Simulation summary

V3Ta2Ge [P6_3/mmc]; r²SCAN; magnitude of the V quadrupole coupling constant: 2.67 MHz; highest-frequency V NQR line: 0.568 MHz; principal EFG component Vzz at the Ge site: -9.10 ×10²¹ V/m²; Ge quadrupolar asymmetry parameter ηQ: 0.00; magnitude of the Ge quadrupole coupling constant: 43.1 MHz; highest-frequency Ge NQR line: 7.19 MHz